First-principles data

- P-6m2 MoP(10-11) on P21/m MoTe2(001): r2SCAN+rVV10 interface separation energy 1.20 J/m2, shortest film–substrate distance 2.64 Å, contact potential difference Φ(film) − Φ(substrate) -0.521 eV
- P21/m TiS3(001) on P42/mnm SnO2(110), fit 2: r2SCAN+rVV10 interface separation energy 0.359 J/m2, shortest film–substrate distance 3.02 Å, interface dipole -0.355 eV
- LaFeO₃(110) contacted by Au(111): r2SCAN+rVV10 with HSE06 band edges (remark: this method failed a lab check: a barrier's change between two metals on one substrate) Φ_Bn 1.77 eV, Φ_Bp 1.89 eV
- MoS2 on PtSTe: r2SCAN+rVV10 with HSE06 band edges CBO (top layer − the bottom layer) -0.294 eV
- film of InSe(0001) (P6₃/mmc) on CdO(100): r2SCAN+rVV10 with HSE06 band edges VBO (film − the substrate) -0.138 eV, CBO (film − the substrate) 0.105 eV
- AlF₃(101̄4)/trigonal SiO₂(011̄1) stack: r2SCAN+rVV10 interface separation energy 1.14 J/m2, shortest film–substrate distance 1.60 Å, interface dipole 1.61 eV
- FeNi₃(110)/Cu(110) stack, coincidence cell 3: r2SCAN+rVV10 interface separation energy 4.80 J/m2, shortest film–substrate distance 2.46 Å, contact potential difference Φ(film) − Φ(substrate) -0.219 eV
- P63/mmc WS2(0001) on P63/mmc BN(0001): r2SCAN+rVV10 interface separation energy 0.341 J/m2, shortest film–substrate distance 3.37 Å, interface dipole 0.205 eV